Calculated properties

1. cubic Al1 C4 Ti3 in Pm-3m, at 300 K: r²SCAN median free path (heat carriers) 53 nm, median speed (heat carriers) 5.1 km/s, median lifetime (heat carriers) 9.9 ps